Mg2MoO4(SeO3) (space group No. 4)
functional: DFT-r2SCAN
static dielectric constant: 7

MgCdS2 (space group No. 115)
functional: DFT-r2SCAN
largest longitudinal e: 0.35 C/m²
largest longitudinal d: 6.2 pC/N
largest shear d: 11.4 pC/N
size of hydrostatic d: 0.0 pC/N
largest longitudinal g: 88.5 mV m/N
largest thickness coupling k2: 1.8 %

BaNb2O6 (space group C2221)
functional: DFT-r2SCAN
highest mode slope: 2.1 cm-1/GPa
highest mode Gruneisen parameter: 0.22
least Gruneisen parameter of modes from 50 cm-1: -3.2
bulk modulus: 94 GPa

Be2Ge2AsP3 (space group C2), holes
functional: HSE06 with spin–orbit coupling
highest power factor over relaxation time (300 K): 11 ×10¹⁰ W/(m K² s)
highest power factor over relaxation time (600 K): 36 ×10¹⁰ W/(m K² s)
highest power factor over relaxation time (900 K): 68 ×10¹⁰ W/(m K² s)

Mg2HfZrN4 (space group No. 10), mobile electrons
functional: HSE06 with spin–orbit coupling
Seebeck coefficient at 300 K (doping 1e+18 per cm³): -480 μV/K
Seebeck coefficient at 300 K (doping 1e+19 per cm³): -287 μV/K
Seebeck coefficient at 300 K (doping 1e+20 per cm³): -120 μV/K
Seebeck coefficient at 300 K (doping 1e+21 per cm³): -31 μV/K

dehydroxylated pyrophyllite (Al2Si4O11) (space group No. 2), mobile electrons
functional: HSE06 with spin–orbit coupling
Seebeck coefficient at 300 K (doping 1e+18 per cm³): -405 μV/K
Seebeck coefficient at 300 K (doping 1e+19 per cm³): -214 μV/K
Seebeck coefficient at 300 K (doping 1e+20 per cm³): -68 μV/K

ZnMnAl4Se8 (space group C2), at 600 K
functional: DFT-r2SCAN
lattice thermal conductivity (a): 3.0 W/(m K)
lattice thermal conductivity (b): 3.7 W/(m K)
lattice thermal conductivity (c): 3.0 W/(m K)

K3P (space group No. 194)
functional: r2SCAN+rVV10 and r2SCAN
electron Frohlich coupling: 0.955
electron polaron binding: 21 meV
electron polaron mass: 0.22 m_e
mean longitudinal polar phonon: 21 meV